Simulation summary

compound	symmetry	case	functional	remark	log₁₀ c_v for 50% O trapping at 100 °C (c_v in vacancies per host atom)	log₁₀ c_v for 50% O trapping at 400 °C (c_v in vacancies per host atom)	log₁₀ c_v for 50% O trapping at 800 °C (c_v in vacancies per host atom)
Nb4N3	I4/mmm, No. 139	bound O–vacancy pair, with the vacancy on the Nb site,, lowest in energy of the symmetry-distinct Nb sites	PBEsol on rescaled r²SCAN geometries	not checked against measurements; the lowest interstitial has a host atom off its site, which may take a high barrier to reach; in the undisturbed crystal it would dissolve less, bind to vacancies more strongly and perhaps move faster	-18.5	-10.2	-6.3
TiC	Fm-3m, No. 225	bound O–vacancy pair, with the vacancy on the C site,	r2SCAN	not checked against measurements	-56.0	-30.8	-19.1
WN	Pm-3m, No. 221	bound O–vacancy pair, with the vacancy on the N site,	RPBE on rescaled r²SCAN geometries	not checked against measurements; the lowest interstitial has a host atom off its site, which may take a high barrier to reach; in the undisturbed crystal it would dissolve less, bind to vacancies much more strongly and perhaps move faster	-42.8	-23.6	-14.7